dissociation of adsorbed HCl into adsorbed Cl and H on the Si-terminated (112) surface of tetragonal WSi2 precovered with 8.0 Cl per nm², A = 1.24 nm² / optB88-vdW//rev-vdW-DF2 (remark: the same calculation in rev-vdW-DF2 missed its lab check on clean surfaces' barriers; the layer has a lower arrangement that the search missed; the surface itself rearranges; counts from the reactant's rearranged layer; may include a further rebuilding of the surface) / transition-state energy referenced to the vapour-phase reactant 0.33 eV / ΔETS relative to the clean surface (gas-phase reference for both) 0.38 eV
amorphous In-Ga-Zn oxide (In:Ga:Zn = 3:1:2), Zn atom (neighbours O at 2.02, 2.05, 2.06 and 2.06 Å; H at 1.74 Å; nearest metal In at 2.99 Å; 1.74 Å from the defect) at interstitial H (charge -1; as H on metal; nearest metals Zn at 1.7 Å, In at 1.8 Å, In at 2.8 Å, In at 2.8 Å and Ga at 3.4 Å) / r²SCAN (remark: not checked against measurements; a learned potential made the glass; usually not the lowest form at this charge; without the cell's charged background, about 0.2 eV higher per unit of positive charge; with the core hole its sign may differ) / Zn 1s binding energy shift in the initial-state approximation, relative to the Zn mean in the pristine film 0.26 eV / defect-induced initial-state shift in the Zn 1s binding energy of the same atom 0.00 eV
rutile tin dioxide (P4_2/mnm), Cr-for-Sn substitution, charge 0, spin 1, about D2h symmetry, nucleus: Sn with 6 O at 2.06 to 2.08 Å, 3.69 Å from the atom with the most spin, mean of 4 alike / PBEsol on HSE06 geometries (remark: the isotropic part lacks core polarization) / ¹¹⁹Sn isotropic hyperfine parameter -40.3 MHz / anisotropic ¹¹⁹Sn hyperfine coupling constant b (A∥ = a + 2b) -1.40 MHz
Al3O3N glass, reaction Al-N + H2 → Al-H + H-N of one molecule with one Al-N bond, Al–N 1.97 Å, one bond taken as typical, target Al linked to 3 O and 2 N, outgoing N linked to 4 Al at 88°/98°/124° to the bond / rev-vdW-DF2 on r2SCAN+rVV10 geometries (remark: the same calculation in r2SCAN+rVV10 missed its lab check on reaction energies; a learned potential made the glass; other bonds change too; the search is unsure in glasses with a metal) / E(product) − E(empty glass) − E(free molecule) 2.12 eV
monoclinic-phase HfO2(001) capacitor with Ti3AlC(001) electrodes, O atom (bonded to 3 Hf at 2.01 to 2.12 Å; 2.6 Å from the defect's centre; 3.5 Å into the monoclinic HfO2(001) from the electrode's outer plane) at interstitial O (1.9 Å into the monoclinic HfO2(001) from the electrode's outer plane) in a stack / PBEsol ΔSCF on r2SCAN geometries (remark: atoms' shifts narrowly missed their lab check; one small model of the interface; the stack's own moments are left out) / ΔBE (O 1s, same atom, with defect minus without) -0.04 eV / initial-state part of the defect-induced O 1s BE shift (same atom, with vs. without the defect) -0.18 eV / final-state relaxation contribution to the O 1s BE shift vs. the same atom with no defect 0.14 eV
clean InP(110), reaction PH2C(CH3)3(g) → PHC(CH3)3* + H* (dissociative adsorption; PHC(CH3)3 goes to the In atom and H to the P atom) at two top atoms that face each other across a trough (bare In and bare P), 1.47 nm² cell / r2SCAN+rVV10 / d(P–In) of the new bond in the product 2.55 Å / d(H–P) of the new bond in the product 1.42 Å
sodium interstitial in amorphous GeSe, Fermi energy at midgap / r²SCAN (remark: not checked against measurements; a learned potential made the glass) / minimum-energy charge state q 1 e
a-SiO2 surface at a coverage of 4.1 OH/nm², band of the symmetric Si-Cl stretch of Cl bonded to Si (mixed with the skeletal bend at Si bonded to C, two Cl and O; one mode per cell) at the reacting site before the step O-H* + O-Si(nPr)Cl2* → (O)2Si(nPr)Cl* + HCl (earlier: Si(nPr)Cl3 binds at O-H and loses Cl as HCl), simulation cell of 1.5 nm² / rev-vdW-DF2 (remark: not checked against measurements; one small patch, and a learned potential made the glass; less sure, as it couples to atoms that were held) / per-cell infrared absorption intensity for light polarized normal to the surface 35 km/mol
monoclinic HfO2(-111) fluorinated to 18.3 F atoms/nm², C atom (bonded to N and 2 C; one of 2 alike) of intact adsorbed benzotriazole, adsorbed at an areal density of 0.76/nm² / HSE06 ΔSCF on r2SCAN+rVV10 geometries (remark: its lab check passed, but had no case like this; the surface is metastable, as it has a lower form; a bond of the surface opens) / binding energy Eb of the carbon 1s level with respect to the vacuum level of the surface without adsorbates (calibrated to one measured line) 292.84 eV
diamond(111) with one H on each top C atom, etch step (*C)3CH + HCl(g) → (*C)3CCl + H2(g) (HCl replacing H), in-plane cell area of 0.88 nm² / r2SCAN+rVV10 (remark: this method missed its lab check on barriers; the saddle may be that of another motion) / forward barrier from the adsorbed state 2.84 eV / ΔE‡ measured from the separated reactants 2.69 eV / E(TS) − E(adsorbed products) 2.13 eV / overall activation energy (maximum energy rise from any state to any later state, desorption included) 2.84 eV
Ir (Fm-3m), randomly placed S atoms on Ir sites, 2.9 per 100 lattice sites, atoms at rest, averaged over directions / LDA + Kubo-Greenwood on PBEsol geometries (remark: not fully relaxed) / residual resistivity ρ0 14.3 μΩ·cm / ratio of residual resistivity ρ0 to defect content 5.0 μΩ cm per % of sites
reaction of gaseous Mo(CO)6 with 2 SiH3N(CH3)2(g) to give solid MoSi2, 2 CH3NCH2(g), 6 CO(g) and 4 H2(g) / r2SCAN+rVV10//rev-vdW-DF2 (remark: this method missed its lab check, putting depositions too far uphill) / electronic energy change of the reaction, ΔE 6.69 eV / reaction free energy at 200 °C with each gas at 1 bar 0.25 eV / reaction free energy at 300 °C with each gas at 1 bar -0.93 eV / reaction free energy at 400 °C with each gas at 1 bar -2.10 eV
hydroxylated α-Al2O3(0001), with 15.3 bridging OH per nm², O atom (in C6H14O3V; bonded to V; accepting an H bond from O) of the adsorbed product of the step O-H* + VO(OiPr)3 → O-VO(OiPr)2* + iPrOH, coverage 0.73 per nm² / PBEsol ΔSCF on r2SCAN+rVV10 geometries (remark: its lab check passed, but had no case like this; the product may have lower forms; less sure, as electrons probably drifted into a level that the hole pulls down) / binding energy Eb of the oxygen 1s level with respect to the vacuum level of the surface without adsorbates (calibrated to one measured line) 535.32 eV / EB(O 1s) − EB(substrate O 1s) 0.98 eV
Rh(100) + 27.9 H/nm² (adsorbed on the bare surface), cell area 1.15 nm² / r2SCAN+rVV10 (remark: its electronic state is in doubt; r2SCAN+rVV10's magnetism here may be an artefact) / avg. Bader partial charge, added H on 2 Rh -0.05 e / mean bonded H-Rh interatomic distance, added H attached to 2 Rh 1.711 Å
reaction Co(tmeda)* → Co(CH3N(CH2)CH2CH2N(CH3)CH3)* + H* on Co/Si-terminated CoSi2(110), tmeda: tetramethylethylenediamine / harmonic transition-state theory on r2SCAN+rVV10//rev-vdW-DF2 (remark: the same calculation in rev-vdW-DF2 missed its lab check on barriers) / log10 kf(200 °C) in s⁻¹ 2.9 / log10 kf(300 °C) in s⁻¹ 4.9 / log10 kf(400 °C) in s⁻¹ 6.3 / log10 kb (s⁻¹ per site, unit coverages) at 300 °C 2.2
clean bixbyite In2O3(111) surface, Cl atom (in Cl3Si; bonded to Si; Cl-Si 2.10 Å) of reacted SiCl4 (split into Cl3Si (on O) and Cl (on In)), adsorbed at an areal density of 0.56/nm² / r2SCAN ΔSCF on r2SCAN+rVV10 geometries (remark: not checked against measurements; other products may be lower) / Cl 2p3/2 binding energy shift relative to Cl bonded to Si in gas-phase SiCl4 -0.89 eV / ΔBE_initial(Cl 2p3/2) vs. Cl bonded to Si in SiCl4(g) 0.48 eV / electronic relaxation part of the chlorine 2p3/2 XPS shift, referenced to Cl attached to Si in SiCl4 vapour -1.37 eV